r²SCAN run on V3GeC in Cmcm finished: plasma energy = 3.1 eV, root mean square Fermi speed = 0.28 ×10⁶ m/s, coupling weighted logarithmic mean phonon energy = 25 meV, coupling weighted root mean square phonon energy = 34 meV, lambda times mean square phonon energy = 520 meV², phonon energy below which half of lambda lies = 27 meV
r²SCAN run on LaAu₂ in P6/mmm finished: plasma energy (a) = 5.3 eV, plasma energy (c) = 4.3 eV
r²SCAN run on ScHfB₄ in P6/mmm finished: plasma energy = 5.5 eV, root mean square Fermi speed = 0.73 ×10⁶ m/s, states of both spins at Fermi level = 0.21 per eV per atom, electron phonon coupling lambda = 0.27, transport electron phonon coupling = 0.29, phonon energy below which half of the transport coupling lies = 62 meV
r²SCAN run on Er₂Rh₃Si in R-3m finished: plasma energy = 4.5 eV, root mean square Fermi speed = 0.52 ×10⁶ m/s, coupling weighted logarithmic mean phonon energy = 14 meV, coupling weighted root mean square phonon energy = 18 meV, lambda times mean square phonon energy = 150 meV², phonon energy below which half of lambda lies = 14 meV